4H-SiC (P63mc), interstitial Zn, 4H polytype, neutral, averaged over directions | HSE06 (partly with r²SCAN force constants) + T-matrix and Boltzmann transport (remark: the same calculation in r2SCAN missed its lab check; from a small supercell, whose images affect the defect strongly) | critical defect density n_c for a 10% loss of lattice thermal conductivity (LTC) at 300 K: 2.2e+18 per cm³ | critical defect density n_c for a 50% loss of lattice thermal conductivity (LTC) at 300 K: 3.8e+19 per cm³